First-principles data

The reaction NiI* + F* + HI(g) → NiI2* + HF(g) at a top Ni atom (originally bonded to 5 F) on NiF2 (110) (surface area of 1.20 nm² per cell) was studied in r2SCAN+rVV10 (remark: not checked against measurements), where its energy change on ligand uptake equals 0.87 eV.

Within rev-vdW-DF2//r2SCAN+rVV10, the reaction Cd(OCH3)* + F* + Si(CH3)3(OCH3)(g) → Cd(OCH3)2* + SiF(CH3)3(g) at a top Cd atom (originally bonded to 7 F) on CdF2 (111) (surface area of 1.50 nm² per cell) (remark: not checked against measurements; a state may be metastable) is found to have an energy change on ligand uptake of -0.27 eV.

Within HSE06-D3(BJ)//r2SCAN+rVV10, the reaction Al(CF3COO)* + F* + CF3COOH(g) → Al(CF3COO)2* + HF(g) at a top Al atom (originally bonded to 3 F and 3 O) on fluorinated α-Al2O3(0001), with 10.2 F per nm² (in a rebuilt form of the surface, 1.37 nm² cell) (remark: not checked against measurements; the surface has many rebuilt forms, and lower ones may exist) is found to have an energy change on ligand uptake of -0.29 eV.

The reaction Al(acnac)2* + F* + Hacnac(g) → Al(acnac)3* + HF(g) (acnac = 4-iminopent-2-en-2-olate) at a top Al atom (originally bonded to 6 F) on α-AlF3(01-12) at its sixfold-coordinated site (surface area of 1.92 nm² per cell) was studied in rev-vdW-DF2//r2SCAN+rVV10 (remark: not checked against measurements; a state may be metastable; crowded by its periodic images), where its energy change on ligand uptake equals 1.96 eV.